Relaxed structures from a DFT study of these cases:
- a 2-atom In cluster on monolayer 1T-HfS2
- a single In adatom on monolayer 1T-HfS2
- a 3-atom In cluster on monolayer 1T-HfS2
- a 4-atom In cluster on monolayer 1T-HfS2
- a 5-atom In cluster on monolayer 1T-HfS2
- a 6-atom In cluster on monolayer 1T-HfS2

They can include metastable forms and reference structures, such as a clean host or a free molecule. Learned potentials proposed many of the starting structures, and made any amorphous part.

A slab (Hf16In3S32), relaxed in PBEsol:
51
Lattice="14.3895 0 0 7.1948 12.4617 0 0 0 21.1873" pbc="T T F"
S 12.647 5.225 1.826
S 10.763 2.043 1.891
S 14.448 2.046 1.901
S 8.95 5.185 1.891
S 10.795 8.374 1.901
S 7.139 2.045 1.953
S 3.62 2.057 1.981
S 5.372 5.171 1.98
S 16.203 5.182 1.974
S 7.206 8.305 2.001
S 14.388 8.326 1.974
S 17.984 8.306 2.006
S 9.023 11.44 1.969
S 16.159 11.414 1.98
S 19.789 11.435 2.001
S 12.584 11.453 1.981
Hf 12.608 3.115 3.171
Hf 10.8 6.246 3.17
Hf 8.934 3.081 3.329
Hf 1.838 3.087 3.403
Hf 7.156 6.195 3.396
Hf 14.413 6.244 3.375
Hf 17.981 6.224 3.448
Hf 16.18 9.345 3.447
Hf 5.403 9.35 3.437
Hf 9.008 9.389 3.407
Hf 12.587 9.395 3.403
Hf 17.936 12.446 3.396
Hf 7.239 12.453 3.407
Hf 3.608 0.006 3.479
Hf 5.386 3.102 3.463
Hf 14.374 12.46 3.463
S 12.589 1.103 4.837
S 14.35 4.137 4.832
S 10.803 4.16 4.762
S 9.048 7.235 4.837
S 12.556 7.243 4.832
S 5.401 1.041 4.937
S 1.781 1.052 4.906
S 9.008 1.078 4.871
S 3.582 4.148 4.902
S 7.236 4.147 4.871
S 5.416 7.261 4.885
S 16.16 7.254 4.889
S 7.213 10.396 4.882
S 10.795 10.363 4.906
S 14.377 10.374 4.902
S 17.99 10.406 4.885
In 12.621 3.07 6.6
In 10.768 6.279 6.599
In 11.761 4.715 9.094

A slab (Hf16In4S32, net moment 1.8 μB), relaxed in r2SCAN+rVV10:
52
Lattice="14.534 0 0 7.267 12.5868 0 0 0 21.4" pbc="T T F"
S 9.085 11.481 1.906
S 12.723 11.481 1.913
S 16.352 11.484 1.921
S 19.981 11.484 1.91
S 3.637 2.143 1.978
S 7.272 2.138 1.974
S 10.902 2.138 1.974
S 14.534 2.142 1.979
S 5.451 5.277 2.042
S 9.087 5.278 2.04
S 12.722 5.277 2.042
S 16.352 5.276 2.045
S 7.265 8.383 2.036
S 10.906 8.384 2.039
S 14.54 8.385 2.047
S 18.162 8.384 2.042
Hf 7.261 12.57 3.26
Hf 10.9 12.572 3.255
Hf 14.534 12.578 3.275
Hf 18.164 12.576 3.278
Hf 5.451 3.176 3.438
Hf 9.082 3.167 3.432
Hf 12.709 3.173 3.438
Hf 16.345 3.179 3.445
Hf 5.439 9.417 3.446
Hf 9.078 9.405 3.438
Hf 7.265 6.288 3.509
Hf 10.899 6.286 3.506
Hf 14.535 6.294 3.517
Hf 18.166 6.296 3.518
Hf 12.723 9.414 3.452
Hf 16.351 9.425 3.464
S 1.82 0.993 4.837
S 5.446 1 4.84
S 12.726 0.999 4.842
S 9.086 1.005 4.851
S 3.634 4.164 4.922
S 7.268 4.163 4.921
S 10.901 4.164 4.921
S 14.535 4.164 4.923
S 5.451 7.368 4.947
S 9.084 7.367 4.942
S 12.716 7.367 4.948
S 7.27 10.544 4.884
S 10.894 10.546 4.884
S 14.53 10.549 4.903
S 18.174 10.547 4.903
S 16.351 7.366 4.954
In 14.465 12.512 6.926
In 18.247 12.499 6.93
In 7.348 12.41 6.964
In 10.828 12.423 6.964

A slab (Hf16In4S32), relaxed in r2SCAN+rVV10:
52
Lattice="14.534 0 0 7.267 12.5868 0 0 0 21.4" pbc="T T F"
S 14.562 2.133 1.818
S 12.733 5.294 1.932
S 9.137 11.533 1.934
S 3.68 2.1 1.97
S 7.272 2.082 2.023
S 10.851 2.073 1.98
S 5.443 5.248 2.048
S 9.083 5.254 2.042
S 16.364 5.286 1.968
S 10.934 8.411 1.998
S 14.547 8.426 2.043
S 18.149 8.405 2.028
S 12.764 11.527 2.03
S 16.324 11.524 2.042
S 19.928 11.521 1.973
S 7.269 8.407 2.059
Hf 12.714 3.151 3.244
Hf 7.265 12.585 3.206
Hf 16.341 3.143 3.275
Hf 5.47 3.121 3.447
Hf 10.918 6.31 3.441
Hf 14.521 6.322 3.424
Hf 9.132 9.426 3.439
Hf 10.945 12.556 3.4
Hf 18.12 12.568 3.435
Hf 9.07 3.141 3.453
Hf 7.267 6.293 3.47
Hf 18.143 6.316 3.46
Hf 12.72 9.429 3.505
Hf 16.332 9.433 3.524
Hf 19.947 9.423 3.459
Hf 14.529 12.581 3.515
S 1.777 1.029 4.827
S 12.774 1.066 4.845
S 14.505 4.159 4.848
S 5.411 1.043 4.928
S 9.11 1.056 4.926
S 3.569 4.152 4.896
S 7.265 4.182 4.912
S 10.971 4.154 4.868
S 5.435 7.348 4.915
S 12.713 7.313 4.922
S 16.327 7.308 4.94
S 9.101 7.35 4.906
S 10.878 10.504 4.909
S 18.186 10.508 4.924
S 7.27 10.577 4.863
S 14.524 10.485 4.967
In 1.891 3.101 6.76
In 12.622 3.169 6.823
In 7.294 12.461 6.767
In 14.57 1.946 9.052

A slab (Hf16In4S32, net moment 0.2 μB), relaxed in r2SCAN+rVV10:
52
Lattice="14.534 0 0 7.267 12.5868 0 0 0 21.4" pbc="T T F"
S 16.361 11.453 1.848
S 7.238 2.136 1.886
S 10.97 2.15 1.872
S 20.061 11.511 1.941
S 14.563 2.096 2.045
S 5.463 5.265 2.036
S 9.107 5.321 1.961
S 12.735 5.271 2.041
S 7.305 8.416 2.024
S 10.883 8.408 2.044
S 14.524 8.382 2.049
S 18.189 8.384 2.036
S 9.092 11.51 2.039
S 12.657 11.492 1.954
S 3.638 2.085 2.057
S 16.357 5.245 2.076
Hf 9.083 3.177 3.245
Hf 14.526 12.572 3.174
Hf 18.164 12.579 3.175
Hf 5.436 3.169 3.426
Hf 12.727 3.158 3.419
Hf 16.352 9.419 3.43
Hf 1.814 3.144 3.512
Hf 3.637 6.3 3.507
Hf 7.268 6.334 3.453
Hf 10.894 6.323 3.463
Hf 14.536 6.293 3.511
Hf 5.473 9.431 3.454
Hf 9.072 9.434 3.542
Hf 12.683 9.424 3.463
Hf 7.281 12.557 3.462
Hf 10.866 12.553 3.463
S 9.072 1.044 4.717
S 1.806 1.019 4.931
S 5.531 1.009 4.862
S 12.626 1.012 4.861
S 10.835 4.146 4.875
S 3.66 4.173 4.932
S 7.323 4.155 4.872
S 14.492 4.169 4.938
S 5.456 7.353 4.93
S 12.693 7.351 4.937
S 16.346 7.379 4.938
S 7.229 10.493 4.947
S 14.54 10.576 4.862
S 18.144 10.577 4.867
S 9.071 7.307 4.957
S 10.913 10.496 4.953
In 7.234 0.045 6.723
In 10.868 0.074 6.701
In 9.061 3.942 7.037
In 9.062 1.16 8.988

A slab (Hf16In4S32), relaxed in r2SCAN+rVV10:
52
Lattice="14.534 0 0 7.267 12.5868 0 0 0 21.4" pbc="T T F"
S 7.223 2.12 1.915
S 10.899 2.055 1.917
S 12.676 11.554 1.922
S 3.641 2.092 2.015
S 14.579 2.069 1.981
S 16.371 5.239 2.043
S 5.454 5.258 2.048
S 9.066 5.281 1.966
S 12.72 5.284 1.97
S 7.254 8.398 2.042
S 10.86 8.397 1.962
S 14.568 8.391 1.975
S 9.091 11.519 2.031
S 16.37 11.511 1.979
S 20.005 11.521 2.041
S 18.193 8.379 2.052
Hf 7.241 0.012 3.278
Hf 9.065 3.149 3.27
Hf 12.725 3.139 3.262
Hf 12.698 9.445 3.292
Hf 3.615 0.004 3.447
Hf 5.432 3.164 3.44
Hf 10.871 6.323 3.401
Hf 14.554 6.316 3.423
Hf 18.17 12.554 3.416
Hf 1.844 3.13 3.462
Hf 3.64 6.29 3.514
Hf 7.269 6.324 3.48
Hf 5.453 9.438 3.521
Hf 9.058 9.42 3.483
Hf 16.386 9.42 3.455
Hf 7.299 12.567 3.47
S 10.896 4.168 4.848
S 1.825 1.046 4.93
S 5.489 1.027 4.9
S 9.051 1.069 4.859
S 12.701 1.097 4.88
S 3.642 4.174 4.935
S 7.311 4.16 4.902
S 14.486 4.181 4.88
S 9.111 7.326 4.936
S 12.707 7.372 4.878
S 16.319 7.353 4.93
S 10.942 10.473 4.912
S 14.499 10.518 4.874
S 18.142 10.52 4.931
S 5.464 7.336 4.961
S 7.28 10.498 4.952
In 7.19 0.018 6.899
In 12.832 3.102 6.876
In 9.037 3.221 6.876
In 12.628 9.35 6.884

A slab (Hf16In4S32), relaxed in r2SCAN+rVV10:
52
Lattice="14.534 0 0 7.267 12.5868 0 0 0 21.4" pbc="T T F"
S 12.709 5.238 1.854
S 16.357 5.198 1.912
S 3.657 2.084 2.042
S 7.256 2.073 2.034
S 10.863 2.078 1.984
S 14.562 2.072 1.972
S 5.476 5.205 1.966
S 9.062 5.211 1.964
S 7.27 8.39 2.037
S 10.904 8.435 1.979
S 14.531 8.435 1.976
S 18.166 8.429 1.981
S 9.105 11.556 2.037
S 16.329 11.564 2.03
S 19.984 11.566 2.037
S 12.718 11.573 2.051
Hf 14.531 6.282 3.25
Hf 12.713 3.14 3.275
Hf 3.641 6.279 3.275
Hf 10.898 6.294 3.268
Hf 1.831 3.112 3.42
Hf 7.267 6.254 3.413
Hf 12.718 9.487 3.446
Hf 16.347 9.477 3.438
Hf 19.983 9.474 3.45
Hf 3.643 0.008 3.528
Hf 7.261 0.002 3.534
Hf 5.476 3.127 3.486
Hf 9.047 3.119 3.455
Hf 9.085 9.468 3.454
Hf 7.298 12.577 3.464
Hf 18.134 12.581 3.465
S 1.8 1.08 4.94
S 12.716 1.109 4.898
S 3.616 4.24 4.895
S 7.278 4.211 4.93
S 10.937 4.218 4.874
S 14.505 4.221 4.859
S 5.418 7.309 4.877
S 9.123 7.305 4.877
S 12.727 7.293 4.857
S 16.33 7.293 4.851
S 7.267 10.486 4.92
S 10.906 10.461 4.938
S 14.536 10.454 4.936
S 18.158 10.478 4.917
S 5.451 1.065 4.976
S 9.1 1.067 4.952
In 12.697 3.018 6.893
In 3.76 6.259 6.884
In 14.554 6.304 6.881
In 10.784 6.352 6.884

A slab (Hf16In4S32, net moment 0.9 μB), relaxed in r2SCAN+rVV10:
52
Lattice="14.534 0 0 7.267 12.5868 0 0 0 21.4" pbc="T T F"
S 14.528 2.103 1.855
S 3.667 2.081 1.956
S 7.269 2.074 2.016
S 10.87 2.079 1.965
S 5.441 5.244 2.036
S 9.087 5.244 2.032
S 12.719 5.281 1.966
S 16.348 5.285 1.961
S 7.265 8.401 2.038
S 10.922 8.401 2.018
S 14.534 8.423 2.036
S 18.144 8.404 2.023
S 9.116 11.517 1.956
S 12.751 11.519 2.027
S 16.323 11.521 2.035
S 19.948 11.52 1.96
Hf 14.532 -0.001 3.254
Hf 12.716 3.148 3.282
Hf 16.35 3.149 3.261
Hf 5.473 3.122 3.436
Hf 9.073 3.129 3.444
Hf 10.912 6.311 3.447
Hf 14.531 6.33 3.427
Hf 18.152 6.321 3.446
Hf 9.119 9.431 3.44
Hf 19.95 9.435 3.446
Hf 10.944 12.562 3.405
Hf 18.131 12.57 3.424
Hf 7.267 6.293 3.46
Hf 12.723 9.439 3.509
Hf 16.34 9.444 3.515
Hf 14.537 12.582 3.508
S 1.793 1.062 4.846
S 5.42 1.055 4.915
S 9.111 1.057 4.923
S 12.749 1.061 4.861
S 3.58 4.161 4.876
S 7.267 4.184 4.9
S 10.951 4.166 4.877
S 14.538 4.162 4.863
S 5.438 7.35 4.904
S 9.094 7.349 4.902
S 12.724 7.316 4.925
S 16.343 7.316 4.927
S 10.881 10.513 4.916
S 18.186 10.51 4.925
S 7.269 10.554 4.876
S 14.532 10.491 4.961
In 1.928 3.146 6.8
In 12.651 3.181 6.848
In 7.31 12.491 6.793
In 14.629 2.032 9.089

A slab (Hf16In4S32, net moment 0.9 μB), relaxed in r2SCAN+rVV10:
52
Lattice="14.534 0 0 7.267 12.5868 0 0 0 21.4" pbc="T T F"
S 10.9 2.024 1.874
S 7.204 2.062 1.949
S 9.02 5.281 1.874
S 12.784 5.283 1.872
S 3.632 2.068 2.028
S 14.596 2.061 1.951
S 5.438 5.239 2.042
S 16.363 5.239 2.043
S 7.263 8.404 2.045
S 14.536 8.404 2.043
S 10.899 8.463 1.95
S 16.34 11.529 2.041
S 19.993 11.529 2.045
S 9.107 11.551 2.03
S 12.691 11.552 2.028
S 18.167 8.391 2.078
Hf 9.073 3.141 3.192
Hf 12.726 3.144 3.191
Hf 10.903 6.304 3.192
Hf 7.247 6.303 3.443
Hf 14.553 6.305 3.446
Hf 18.165 12.565 3.443
Hf 3.634 -0.001 3.54
Hf 1.844 3.123 3.453
Hf 5.422 3.121 3.451
Hf 3.634 6.288 3.505
Hf 5.453 9.442 3.507
Hf 16.346 9.443 3.505
Hf 9.092 9.476 3.453
Hf 12.711 9.476 3.452
Hf 7.302 12.576 3.454
Hf 14.498 12.575 3.451
S 10.9 4.196 4.735
S 1.795 1.062 4.948
S 5.473 1.062 4.947
S 9.088 1.131 4.871
S 12.711 1.131 4.87
S 3.635 4.171 4.929
S 7.34 4.158 4.871
S 14.462 4.16 4.871
S 5.481 7.325 4.941
S 9.153 7.296 4.871
S 12.65 7.298 4.87
S 16.324 7.327 4.941
S 7.289 10.502 4.93
S 10.901 10.463 4.948
S 14.514 10.502 4.929
S 18.168 10.525 4.941
In 8.976 3.085 6.746
In 12.797 3.101 6.732
In 10.9 6.393 6.736
In 10.889 4.19 9.03

A slab (Hf16In4S32), relaxed in PBEsol:
52
Lattice="14.3895 0 0 7.1948 12.4617 0 0 0 21.1873" pbc="T T F"
S 10.793 2.042 1.877
S 7.147 2.11 1.868
S 14.435 2.054 1.944
S 8.98 5.235 1.934
S 12.594 5.237 1.946
S 10.753 8.314 1.927
S 14.417 8.3 1.937
S 12.542 11.434 1.875
S 16.206 11.393 1.914
S 3.602 2.078 1.976
S 5.404 5.207 2.006
S 16.201 5.187 2.009
S 7.188 8.308 1.993
S 18.018 8.287 1.992
S 9 11.401 1.981
S 19.817 11.403 1.979
Hf 7.166 0.012 3.231
Hf 8.973 3.116 3.247
Hf 12.598 3.107 3.25
Hf 12.572 9.352 3.277
Hf 3.577 0.005 3.408
Hf 1.82 3.102 3.44
Hf 5.379 3.135 3.412
Hf 10.765 6.266 3.384
Hf 14.407 6.254 3.411
Hf 8.968 9.328 3.449
Hf 16.228 9.325 3.4
Hf 7.225 12.441 3.431
Hf 17.993 12.423 3.357
Hf 3.605 6.228 3.477
Hf 7.198 6.259 3.454
Hf 5.402 9.341 3.473
S 8.961 1.037 4.813
S 10.775 4.126 4.831
S 14.372 10.425 4.834
S 1.807 1.029 4.902
S 5.435 1.014 4.865
S 12.568 1.068 4.851
S 3.607 4.133 4.913
S 7.239 4.112 4.885
S 14.338 4.136 4.874
S 5.407 7.267 4.932
S 9.015 7.26 4.915
S 12.58 7.31 4.874
S 16.166 7.289 4.902
S 7.203 10.393 4.918
S 10.827 10.379 4.888
S 17.964 10.413 4.882
In 7.125 0.027 6.822
In 8.963 3.088 6.833
In 12.617 3.061 6.827
In 12.559 9.35 6.845

A slab (Hf16In4S32), relaxed in rev-vdW-DF2:
52
Lattice="14.5171 0 0 7.2586 12.5722 0 0 0 21.3752" pbc="T T F"
S 7.217 2.116 1.901
S 10.887 2.053 1.907
S 9.053 5.275 1.949
S 10.846 8.391 1.946
S 12.664 11.54 1.909
S 3.637 2.088 1.994
S 14.562 2.065 1.964
S 16.355 5.233 2.02
S 5.447 5.254 2.026
S 12.705 5.276 1.953
S 7.243 8.392 2.023
S 14.552 8.387 1.958
S 18.173 8.371 2.034
S 9.08 11.504 2.012
S 16.35 11.498 1.966
S 19.982 11.507 2.025
Hf 7.232 0.012 3.284
Hf 9.054 3.146 3.275
Hf 12.713 3.134 3.266
Hf 12.682 9.433 3.297
Hf 3.61 0.003 3.443
Hf 5.425 3.161 3.432
Hf 10.857 6.316 3.393
Hf 14.54 6.31 3.411
Hf 18.149 12.538 3.414
Hf 1.843 3.126 3.454
Hf 3.637 6.284 3.507
Hf 7.258 6.319 3.473
Hf 5.447 9.428 3.52
Hf 9.046 9.41 3.48
Hf 16.369 9.409 3.453
Hf 7.291 12.551 3.466
S 1.824 1.045 4.939
S 5.477 1.03 4.907
S 9.042 1.068 4.869
S 12.688 1.089 4.89
S 3.637 4.169 4.941
S 7.294 4.16 4.905
S 10.886 4.168 4.858
S 14.479 4.181 4.882
S 9.1 7.316 4.944
S 16.3 7.341 4.938
S 12.692 7.354 4.882
S 10.924 10.463 4.921
S 14.482 10.501 4.885
S 18.121 10.507 4.943
S 5.456 7.326 4.971
S 7.272 10.486 4.963
In 7.189 0.014 6.94
In 12.861 3.091 6.933
In 9.024 3.251 6.925
In 12.594 9.312 6.936

A slab (Hf16In4S32), relaxed in PBEsol:
52
Lattice="14.3895 0 0 7.1948 12.4617 0 0 0 21.1873" pbc="T T F"
S 14.39 2.077 1.788
S 3.641 2.06 1.914
S 10.747 2.057 1.915
S 12.586 5.241 1.915
S 16.194 5.241 1.918
S 9.03 11.394 1.914
S 19.746 11.394 1.918
S 7.195 2.055 1.973
S 5.39 5.19 2.017
S 8.996 5.191 2.014
S 7.194 8.314 2.017
S 10.81 8.318 1.973
S 17.967 8.319 1.978
S 14.39 8.355 1.975
S 12.633 11.399 1.971
S 16.147 11.399 1.975
Hf 1.806 3.12 3.201
Hf 12.583 3.12 3.203
Hf 7.194 12.453 3.202
Hf 5.429 3.088 3.419
Hf 8.966 3.091 3.42
Hf 10.8 6.266 3.421
Hf 14.388 6.297 3.367
Hf 17.978 6.272 3.425
Hf 9.034 9.331 3.42
Hf 19.746 9.334 3.424
Hf 10.853 12.427 3.36
Hf 17.929 12.43 3.367
Hf 7.195 6.231 3.461
Hf 12.599 9.349 3.478
Hf 16.179 9.352 3.482
Hf 14.391 12.454 3.478
S 1.784 1.047 4.798
S 12.607 1.052 4.803
S 14.386 4.133 4.803
S 5.367 1.032 4.896
S 9.022 1.034 4.898
S 3.536 4.117 4.866
S 7.195 4.13 4.902
S 10.854 4.118 4.863
S 12.609 7.247 4.899
S 16.168 7.247 4.901
S 5.376 7.281 4.905
S 9.014 7.28 4.902
S 10.783 10.413 4.896
S 14.388 10.386 4.94
S 17.997 10.414 4.9
S 7.196 10.456 4.867
In 1.854 3.136 6.663
In 12.534 3.148 6.679
In 7.205 12.405 6.663
In 14.406 2.067 9

A slab (Hf16In4S32, net moment 0.8 μB), relaxed in rev-vdW-DF2:
52
Lattice="14.5171 0 0 7.2586 12.5722 0 0 0 21.3752" pbc="T T F"
S 14.515 2.097 1.844
S 3.657 2.073 1.945
S 9.107 11.511 1.946
S 7.26 2.067 1.991
S 10.86 2.07 1.95
S 5.432 5.236 2.01
S 9.076 5.238 2.004
S 12.71 5.276 1.951
S 16.323 5.277 1.952
S 7.256 8.394 2.011
S 10.912 8.393 1.993
S 14.52 8.411 2.024
S 18.12 8.396 1.999
S 12.735 11.506 2.014
S 16.307 11.508 2.023
S 19.923 11.513 1.952
Hf -0.002 -0.001 3.267
Hf 1.815 3.145 3.269
Hf 12.701 3.144 3.282
Hf 5.469 3.118 3.427
Hf 9.059 3.125 3.43
Hf 7.258 6.286 3.443
Hf 10.898 6.307 3.433
Hf 14.513 6.325 3.43
Hf 18.133 6.317 3.436
Hf 9.108 9.419 3.429
Hf 19.926 9.423 3.436
Hf 10.933 12.547 3.411
Hf 18.108 12.556 3.428
Hf 12.709 9.428 3.508
Hf 16.323 9.434 3.515
Hf 14.52 12.568 3.508
S 1.796 1.059 4.863
S 5.419 1.056 4.927
S 9.096 1.06 4.933
S 12.731 1.063 4.878
S 3.587 4.164 4.877
S 7.259 4.18 4.902
S 10.928 4.167 4.876
S 14.519 4.157 4.879
S 5.433 7.34 4.905
S 9.083 7.339 4.902
S 12.705 7.309 4.934
S 16.326 7.309 4.937
S 7.26 10.527 4.878
S 10.869 10.495 4.927
S 18.166 10.495 4.936
S 14.514 10.478 4.973
In 7.297 12.44 6.849
In 1.953 3.169 6.853
In 12.597 3.201 6.895
In 14.606 2.035 9.203

A slab (Hf16In5S32, net moment 0.8 μB), relaxed in r2SCAN+rVV10:
53
Lattice="14.534 0 0 7.267 12.5868 0 0 0 21.4" pbc="T T F"
S 7.301 2.117 1.896
S 5.485 5.265 1.894
S 18.22 8.427 1.924
S 16.408 11.566 1.922
S 3.588 2.07 1.989
S 10.936 2.112 2.014
S 12.72 5.217 2.031
S 16.319 5.219 1.996
S 9.107 5.257 1.981
S 7.297 8.418 2.015
S 10.879 8.407 2.034
S 14.505 8.375 2
S 12.679 11.523 1.998
S 20.014 11.554 2.041
S 14.526 2.078 2.063
S 9.063 11.541 2.065
Hf 7.276 -0.001 3.299
Hf 5.428 3.138 3.277
Hf 3.641 6.3 3.3
Hf 16.363 9.45 3.309
Hf 9.069 3.125 3.371
Hf 7.24 6.292 3.371
Hf 10.915 6.301 3.404
Hf 5.448 9.438 3.449
Hf 18.166 12.586 3.446
Hf 12.743 3.116 3.483
Hf 16.343 3.143 3.481
Hf 14.534 6.287 3.456
Hf 12.713 9.441 3.462
Hf 9.069 9.477 3.486
Hf 10.89 12.58 3.483
Hf 21.781 12.576 3.539
S 9.035 1.045 4.89
S 5.496 1.09 4.861
S 3.691 4.215 4.86
S 7.232 4.177 4.883
S 10.854 4.2 4.921
S 14.542 4.205 4.935
S 5.423 7.301 4.891
S 9.064 7.299 4.922
S 12.711 7.338 4.908
S 16.401 7.362 4.861
S 10.913 10.491 4.938
S 14.578 10.521 4.864
S 18.125 10.466 4.911
S 12.68 1.043 4.953
S 1.838 1.062 4.95
S 7.244 10.46 4.954
In 9.089 5.251 6.847
In 7.437 0.142 7.02
In 5.581 3.233 7.026
In 3.82 6.406 7.021
In 16.518 9.55 7.02

A slab (Hf16In5S32, net moment 0.9 μB), relaxed in r2SCAN+rVV10:
53
Lattice="14.534 0 0 7.267 12.5868 0 0 0 21.4" pbc="T T F"
S 3.609 2.101 1.908
S 7.281 2.063 1.917
S 16.355 5.222 1.919
S 5.498 5.272 1.905
S 10.921 2.067 2
S 14.54 2.08 2.028
S 12.684 5.22 2.001
S 9.083 5.266 1.981
S 7.253 8.403 2.039
S 14.551 8.427 1.998
S 18.179 8.432 1.998
S 9.052 11.523 2.014
S 12.74 11.529 1.98
S 19.987 11.54 2.048
S 16.377 11.565 2.016
S 10.904 8.412 2.065
Hf 3.628 0.029 3.317
Hf 9.053 3.12 3.316
Hf 5.44 3.15 3.297
Hf 3.662 6.265 3.3
Hf 14.539 6.269 3.295
Hf 12.724 3.104 3.438
Hf 1.853 3.154 3.414
Hf 7.256 6.285 3.435
Hf 10.853 6.306 3.443
Hf 14.526 12.584 3.435
Hf 9.039 9.426 3.48
Hf 12.764 9.475 3.455
Hf 16.361 9.491 3.454
Hf 19.961 9.45 3.485
Hf 18.182 12.574 3.49
Hf 21.791 12.577 3.484
S 1.86 1.061 4.915
S 5.426 1.09 4.894
S 9.06 1.084 4.926
S 12.717 1.065 4.947
S 3.673 4.202 4.887
S 7.243 4.155 4.893
S 10.866 4.174 4.903
S 14.552 4.222 4.889
S 5.412 7.297 4.919
S 9.067 7.316 4.928
S 12.75 7.318 4.891
S 16.364 7.301 4.881
S 10.908 10.533 4.908
S 14.534 10.504 4.932
S 7.264 10.487 4.954
S 18.151 10.479 4.955
In 5.464 3.137 6.908
In 9.223 3.099 6.901
In 14.434 6.267 6.873
In 18.209 6.395 6.907
In 10.783 12.48 6.903

A slab (Hf16In5S32, net moment 0.8 μB), relaxed in r2SCAN+rVV10:
53
Lattice="14.534 0 0 7.267 12.5868 0 0 0 21.4" pbc="T T F"
S 7.261 2.14 1.885
S 9.134 5.289 1.947
S 7.289 8.43 1.95
S 16.393 11.504 1.918
S 3.609 2.095 2.043
S 10.958 2.126 1.974
S 5.425 5.252 1.98
S 10.905 8.393 2.01
S 18.179 8.384 2.027
S 12.658 11.5 1.958
S 9.086 11.557 1.983
S 20.033 11.552 1.971
S 14.541 2.123 2.06
S 12.745 5.249 2.053
S 16.342 5.243 2.081
S 14.531 8.378 2.067
Hf 14.505 12.575 3.198
Hf 9.077 3.176 3.313
Hf 7.263 6.316 3.322
Hf 18.188 12.571 3.329
Hf 5.428 3.149 3.397
Hf 10.922 6.294 3.449
Hf 5.483 9.443 3.403
Hf 16.355 9.414 3.43
Hf 9.082 9.468 3.427
Hf 1.812 3.141 3.522
Hf 12.719 3.153 3.49
Hf 14.535 6.288 3.538
Hf 18.154 6.278 3.488
Hf 12.681 9.422 3.461
Hf 7.289 12.58 3.451
Hf 10.872 12.564 3.453
S 9.041 1.037 4.77
S 7.277 4.196 4.832
S 1.818 1.012 4.934
S 5.518 1.013 4.857
S 12.674 1 4.932
S 3.671 4.177 4.931
S 10.824 4.179 4.933
S 5.501 7.339 4.895
S 9.045 7.334 4.889
S 12.686 7.35 4.941
S 16.361 7.366 4.947
S 7.251 10.47 4.91
S 10.889 10.48 4.914
S 18.167 10.515 4.881
S 14.532 10.57 4.867
S 14.514 4.175 4.969
In 14.469 12.567 6.851
In 8.748 4.293 7.154
In 7.425 7.314 7.161
In 19.444 11.67 7.152
In 9.983 1.465 7.335

A slab (Hf16In5S32, net moment 0.8 μB), relaxed in r2SCAN+rVV10:
53
Lattice="14.534 0 0 7.267 12.5868 0 0 0 21.4" pbc="T T F"
S 16.385 5.26 1.912
S 14.545 8.395 1.871
S 3.688 2.1 1.983
S 7.284 2.149 2.016
S 10.882 2.121 2.029
S 14.505 2.076 1.984
S 5.488 5.232 2.026
S 12.698 5.234 2.001
S 10.864 8.369 1.981
S 18.228 8.404 1.951
S 19.984 11.524 2.05
S 12.72 11.576 1.955
S 16.369 11.587 1.95
S 9.069 5.237 2.067
S 7.272 8.382 2.055
S 9.093 11.522 2.057
Hf 1.821 3.143 3.307
Hf 14.551 6.297 3.32
Hf 12.704 9.432 3.267
Hf 16.35 9.44 3.268
Hf 7.254 0.049 3.396
Hf 10.881 0.024 3.437
Hf 3.653 6.291 3.382
Hf 3.65 0.024 3.452
Hf 5.452 3.132 3.497
Hf 9.07 3.142 3.527
Hf 12.696 3.132 3.45
Hf 7.253 6.277 3.521
Hf 10.872 6.268 3.459
Hf 5.465 9.412 3.473
Hf 9.072 9.426 3.481
Hf 7.264 12.581 3.461
S 14.564 4.223 4.847
S 16.343 7.366 4.827
S 14.534 10.474 4.83
S 5.454 1.021 4.923
S 9.061 1.006 4.923
S 12.706 1.048 4.909
S 1.817 1.098 4.878
S 3.571 4.209 4.899
S 10.918 4.199 4.936
S 5.403 7.326 4.926
S 9.101 7.333 4.944
S 12.767 7.362 4.866
S 7.262 10.482 4.928
S 10.966 10.456 4.896
S 18.092 10.473 4.897
S 7.246 4.184 4.966
In 12.748 9.352 6.798
In 16.292 9.963 6.905
In 16.293 3.397 7.038
In 15.27 6.519 7.189
In 14.601 8.924 9.184

A slab (Hf16In5S32, net moment 0.4 μB), relaxed in r2SCAN+rVV10:
53
Lattice="14.534 0 0 7.267 12.5868 0 0 0 21.4" pbc="T T F"
S 7.274 2.047 1.923
S 3.6 2.101 1.907
S 16.345 5.222 1.916
S 5.491 5.272 1.914
S 10.924 2.064 1.991
S 14.534 2.08 2.033
S 12.675 5.223 1.996
S 9.08 5.267 1.982
S 7.25 8.404 2.045
S 14.548 8.424 1.992
S 18.162 8.433 2.005
S 9.047 11.515 2.012
S 12.738 11.528 1.978
S 19.985 11.536 2.044
S 16.367 11.552 2.033
S 10.895 8.405 2.058
Hf 3.623 0.013 3.31
Hf 5.45 3.15 3.272
Hf 9.076 3.126 3.309
Hf 3.656 6.279 3.289
Hf 14.526 6.276 3.295
Hf 12.718 3.112 3.443
Hf 1.839 3.155 3.403
Hf 7.277 6.301 3.434
Hf 12.75 9.461 3.447
Hf 14.533 12.572 3.437
Hf 10.868 6.307 3.452
Hf 9.051 9.431 3.491
Hf 16.358 9.483 3.464
Hf 19.972 9.46 3.497
Hf 18.192 12.575 3.498
Hf 21.787 12.573 3.495
S 1.863 1.064 4.91
S 5.432 1.096 4.881
S 9.066 1.09 4.92
S 3.679 4.201 4.867
S 7.247 4.154 4.881
S 10.867 4.17 4.908
S 14.554 4.223 4.891
S 5.416 7.296 4.915
S 9.071 7.32 4.932
S 12.754 7.324 4.903
S 16.368 7.299 4.885
S 10.914 10.538 4.916
S 14.529 10.503 4.931
S 12.716 1.065 4.952
S 7.264 10.493 4.962
S 18.16 10.483 4.961
In 9.203 3.091 6.91
In 5.49 3.16 6.93
In 14.457 6.269 6.878
In 3.718 6.35 6.915
In 10.814 12.519 6.901
